Calculated properties

Calculations on the gas-phase ion-pair formation e⁻ + InH2(NMe2) → InH(NMe2)⁺ + H⁻ + e⁻ with ωB97M-V//ωB97X-D3(BJ) (remark: not checked against measurements) yield a thermodynamic energy threshold E_thr at 0 K of 8.79 eV.

With optB88-vdW//rev-vdW-DF2, we obtain for the surface step Al(Me-amd)Cl2* → AlCl2* + Me-amd* on the Al/Co-terminated CoAl(110) surface (Me-amd: N,N'-dimethylacetamidinate) (remark: the same calculation in rev-vdW-DF2 missed its lab check; the top lies below the separated reactants or products) an activation energy (E_a) relative to the adsorbed reactant state of 0.11 eV and a transition-state energy relative to the gas-phase reactant of -1.90 eV.

Calculations on Na on Hf's site in monoclinic HfO2 in P21/c (net spin 1 μB at charge -2 and 0 μB at charge -3) with HISS (remark: one charge is never the lowest (negative U); such values missed their lab check) yield a vertical PL energy, conduction band electron captured by the defect at q = -2 of 2.89 eV and an E_abs for electron photoemission to the conduction band from q = -3 (vertical) of 6.18 eV.

Calculations on wz-GaN with a cation-site La concentration of 16.7% (zero pressure, single Ga40La8N48 SQS realization, uniform (no nucleation or domain walls) switching through the layered hexagonal structure) with HSE06 on r²SCAN+rVV10 geometries (remark: not checked against measurements) yield an energy barrier for polarization reversal of 399.3 meV per formula unit.

Calculations on the reaction [C2H5O]* + MoO2Cl2 → Cl* + [C2H5O]MoO2Cl* at a full inhibitor layer of ethanol (bound by EtOH → C2H5O* + ½ H2; 5.4 per nm²), less one molecule per cell, on bare Co(0001) (1.47 nm² cell, gas at 10 Pa) with transition-state theory on rev-vdW-DF2//r²SCAN+rVV10 (remark: not checked against measurements; a lower path may exist; from a constrained structure, not a true saddle; the reference layer relaxed to a lower form; the top may be a constrained point on the way into the layer; with estimated vibrations) yield a k_B T² d ln k/dT for the reaction from the adsorbed state at 400 °C of 1.81 eV, a log10(k/s⁻¹) from the adsorbed state at 400 °C of 0.0, a decadic logarithm of the reverse reaction rate constant, k in s⁻¹, at 400 °C of -3.9 and a log10 of the reactive sticking probability at 400 °C of -3.9.

Calculations on a surface Si atom (bonded to 5 N; 3.0 Å below the adsorbate-free surface's top heavy atom) beside reacted benzaldehyde (inserted into a surface Si-N bond) on a-Si3N4 surface at coverages of 4.3 nm⁻² for NH2 and 4.3 nm⁻² for NH (at a coverage of 0.86/nm²) with r²SCAN on r²SCAN+rVV10 geometries (remark: one small patch, and a learned potential made the glass; the surface is metastable, as it has a lower form; other products may be lower) yield a ground-state Bader charge of Si of 3.08 e and a q_Bader(Si) with the core hole (hole charge included) of 2.92 e.

Calculations on the 180° wall between polar domains on the (11-20) plane of wurtzite ZnS (armchair domain wall between opposite polarities, +2% biaxial strain transverse to the polar axis) with r²SCAN+rVV10 (remark: not checked against measurements) yield a domain-wall energy of 168.2 mJ/m², a Peierls barrier of the domain wall per unit area of 118.1 mJ/m² and a polarization change across the domain wall of 122.0 μC cm⁻².

Calculations on the gas-phase reaction ZnCl(OSiH3) → Zn(OSiH3) + Cl with ωB97M-V//PBE0-D3(BJ) yield a bond dissociation enthalpy, ΔH_298 of 437.0 kJ/mol, a Gibbs free energy change of the reaction at 298 K and 1 bar of 397 kJ/mol, a Gibbs free energy change of the reaction at 500 K and 1 bar of 370 kJ/mol and a Gibbs free energy change of the reaction at 700 K and 1 bar of 342 kJ/mol.